compound, space group, system, functional, remark, "binding energy E_b between the vacancy and the I interstitial (zero-point vibrations omitted, positive if binding is favourable) [eV]", "trapping energy of interstitial iodine at the vacancy (positive if trapping is favourable, including r2SCAN zero-point energy) [eV]"
CuAl₂, I4/mcm, "I trapped at a vacancy of Al, I coordination: 4 Cu + 11 Al", PBEsol on rescaled r2SCAN geometries, "not checked against measurements; the small cell strains the interstitial, raising its energy", 3.42, 3.41